Simulation summary

ωB97M-V//ωB97X-D3(BJ) gives gaseous Sb(SH)2 (name: bis(sulfanyl)antimony) an antimony 5p content of the orbital vacated by vertical electron removal of 72 %, a sulfur 3p content of the orbital vacated by vertical electron removal of 26 % and a √⟨r²⟩ of the orbital emptied upon vertical ionization of 2.0 Å.

ωB97M-V//ωB97X-D3(BJ) gives gaseous SbH2(NH2) (name: amidodihydridoantimony) an antimony 5p content of the orbital vacated by vertical electron removal of 54 %, a nitrogen 2p content of the orbital vacated by vertical electron removal of 19 %, an antimony 5s content of the orbital vacated by vertical electron removal of 15 %, a hydrogen 1s content of the orbital vacated by vertical electron removal of 10 % and a √⟨r²⟩ of the orbital emptied upon vertical ionization of 1.8 Å.

ωB97M-V//ωB97X-D3(BJ) gives gaseous Sb(vinyl)2 (name: divinylantimony) an antimony 5p content of the orbital vacated by vertical electron removal of 78 %, a carbon 2p content of the orbital vacated by vertical electron removal of 22 % and a √⟨r²⟩ of the orbital emptied upon vertical ionization of 2.1 Å.

ωB97M-V//ωB97X-D3(BJ) predicts that gaseous Sb4 (name: tetraantimony) has an antimony 5p content of the orbital vacated by vertical electron removal of 98 % and a √⟨r²⟩ of the orbital emptied upon vertical ionization of 2.3 Å.

ωB97M-V//ωB97X-D3(BJ) gives gaseous SbHF2 (name: difluorohydridoantimony) an antimony 5p content of the orbital vacated by vertical electron removal of 40 %, a hydrogen 1s content of the orbital vacated by vertical electron removal of 20 %, a fluorine 2p content of the orbital vacated by vertical electron removal of 19 %, an antimony 5s content of the orbital vacated by vertical electron removal of 18 % and a √⟨r²⟩ of the orbital emptied upon vertical ionization of 1.7 Å.